Computed values

Q: What does DFT (LDA) give for Pt2Si [Pnma]?
A: The density of states within about 0.4 eV of the Fermi energy is 0.165 states/eV per atom.

Task: estimate the DFT-r2SCAN result for cubic LiMn2Te4 [#227] (no spin) (remark: doubtful).
Answer: density of states within about 0.4 eV of the Fermi energy 1.673 states/eV per atom